First-principles data

Q: What does r2SCAN ΔSCF give for a Ga atom (with a share of the trapped electrons; neighbours O at 1.86, 1.87 and 1.91 Å; nearest metal In at 2.64 Å; 2.85 Å from the defect) at interstitial H (charge -1; as a hydroxyl; nearest metals Zn at 2.7 Å, In at 2.8 Å, Ga at 2.8 Å, In at 3.0 Å and Zn at 3.1 Å) in amorphous InGaZnO4 of low density (5.24 g/cm³) (remark: not checked against measurements; a learned potential made the glass; metals trap two of the electrons, and in HSE06 such forms are almost never as stable as charge +1; includes a lasting rearrangement of the glass; without the cell's charged background, about 0.2 eV higher per unit of positive charge)?
A: The Ga 2p core-level binding energy shift relative to the Ga average in the defect-free film is -0.58 eV.